Calculated properties

HSE06 run on orthorhombic In₄Al₃As₇ in Imm2 finished: computed largest energy gap near the Fermi level = 1.061 eV, computed highest occupied to lowest unoccupied eigenvalue gap = 1.061 eV